Calculated properties

Crystal  Case  Theory  ¹⁴N isotropic hyperfine coupling constant [MHz]  ¹⁴N dipolar HFCC A_dip (A∥ = A_iso + 2A_dip) [MHz]  Quadrupolar coupling constant C_Q for nitrogen-14 [MHz]  Voronoi atomic spin population ρ [electrons]
AlN (aluminum nitride)  defect pair of boron on the aluminum site and silicon on the aluminum site (B_{Al}–Si_{Al}), charge 0, spin 1/2, about C1 symmetry, nucleus: N with 1 B at 1.59 Å and 3 Al at 1.90 to 1.92 Å, 1.59 Å from the atom with the most spin  DD-PBE0 on HSE06 geometries  14.0  1.98  1.41  0.046